Calculations on NbW2Pd3 (P4/mmm) with PET-OMat-S (machine-learned potential) yield an elastic constant C44 of 130.3 GPa, a Poisson's ratio from the Hill-averaged bulk and shear moduli of 0.292, a polycrystalline longitudinal sound velocity of 5.057 km/s, a transverse elastic wave velocity in the polycrystal of 2.741 km/s and an elastic Debye temperature θ_D of 363.3 K.
With SevenNet-0 (machine-learned potential), we obtain for Ag2SiTeO6 (R3) an elastic constant C44 of 4.44 GPa and a Poisson's ratio from the Hill-averaged bulk and shear moduli of 0.399.
With PET-OMat-S+D3(BJ) (machine-learned potential), we obtain for MgLaNS (P4/mmm) an elastic constant C44 of 41.77 GPa, a Poisson's ratio from the Hill-averaged bulk and shear moduli of 0.265, a polycrystalline longitudinal sound velocity of 6.032 km/s, a transverse elastic wave velocity in the polycrystal of 3.413 km/s and an elastic Debye temperature θ_D of 426.6 K.
With PET-OMat-S (machine-learned potential), we obtain for Ir5Cd (P4/mmm) an elastic constant C44 of 96.74 GPa, a Poisson's ratio from the Hill-averaged bulk and shear moduli of 0.293, a polycrystalline longitudinal sound velocity of 4.599 km/s, a transverse elastic wave velocity in the polycrystal of 2.488 km/s and an elastic Debye temperature θ_D of 332.7 K.
With MACE-MPA-0 (machine-learned potential), we obtain for Mg6Cu2Pd (P-3m1) an elastic constant C44 of 16.50 GPa, a Poisson's ratio from the Hill-averaged bulk and shear moduli of 0.328, a polycrystalline longitudinal sound velocity of 4.620 km/s, a transverse elastic wave velocity in the polycrystal of 2.337 km/s and an elastic Debye temperature θ_D of 298.4 K.
Calculations on Ti2NiPd (P4mm) with EAM (force field) (remark: doubtful: it relaxed to a cell whose proportions differ from the given one's by over 8%) yield an elastic constant C44 of 79.12 GPa and a Poisson's ratio from the Hill-averaged bulk and shear moduli of 0.386.
With MACE-MPA-0 (machine-learned potential), we obtain for TiPd3Zn2 (P4/mmm) an elastic constant C44 of 71.61 GPa, a Poisson's ratio from the Hill-averaged bulk and shear moduli of 0.331, a polycrystalline longitudinal sound velocity of 4.708 km/s, a transverse elastic wave velocity in the polycrystal of 2.367 km/s and an elastic Debye temperature θ_D of 320.4 K.
Calculations on LaSc2In3N6 (P3m1) with PET-OMat-S (machine-learned potential) yield an elastic constant C44 of 71.69 GPa, a Poisson's ratio from the Hill-averaged bulk and shear moduli of 0.269, a polycrystalline longitudinal sound velocity of 6.198 km/s, a transverse elastic wave velocity in the polycrystal of 3.485 km/s and an elastic Debye temperature θ_D of 486.9 K.
Calculations on Zr2VCr (R-3m) with r²SCAN (remark: doubtful) yield an elastic constant C44 of 41.93 GPa, a max. Γ phonon freq. (computed cell) of 205.1 cm-1, a Poisson's ratio from the Hill-averaged bulk and shear moduli of 0.297, a polycrystalline longitudinal sound velocity of 4.900 km/s, a transverse elastic wave velocity in the polycrystal of 2.632 km/s and an elastic Debye temperature θ_D of 328.0 K.
With GGA-PBEsol, we obtain for La2Au (R-3m) an elastic constant C44 of 6.84 GPa, a direction-averaged Drude plasma frequency of 4.027 eV, an in-plane Drude plasma frequency of 3.998 eV, an intraband plasma frequency ω_p (E ∥ c) of 4.083 eV, an orientation-averaged ρλ product of 11.33 10⁻¹⁶ Ω m² and a product of resistivity and electron mean free path in the ab plane of 11.35 10⁻¹⁶ Ω m².
With HISS+SOC, we obtain for Ba2BO3Br (P-3m1) an elastic constant C44 of 15.46 GPa, a Poisson's ratio from the Hill-averaged bulk and shear moduli of 0.299, a polycrystalline longitudinal sound velocity of 4.087 km/s, a transverse elastic wave velocity in the polycrystal of 2.187 km/s and an elastic Debye temperature θ_D of 264.8 K.
Calculations on K4OCl2 (I4/mmm) with SevenNet-l3i5 (machine-learned potential) yield an elastic constant C44 of 7.81 GPa, a Poisson's ratio from the Hill-averaged bulk and shear moduli of 0.272, a polycrystalline longitudinal sound velocity of 3.898 km/s, a transverse elastic wave velocity in the polycrystal of 2.180 km/s and an elastic Debye temperature θ_D of 231.4 K.